Mg4ThN4 in P2/c by r2SCAN -> net magnetic moment μ 0.00 μB/atom
tetragonal intermetallic Ni3Cu in I4/mmm by r2SCAN -> net magnetic moment μ 0.48 μB/atom
triclinic Nb3Se8Br4 in P-1 by r2SCAN+rVV10 -> net magnetic moment μ 0.00 μB/atom
tetragonal MgK2SiS4 in I-42m by r2SCAN+rVV10 -> net magnetic moment μ 0.00 μB/atom